Simulation summary

| Crystal | Space group | Theory | Mean electron effective mass [m_e] |
|---|---|---|---|
| As2Na8Te | Immm | r2SCAN+rVV10 | 0.14 |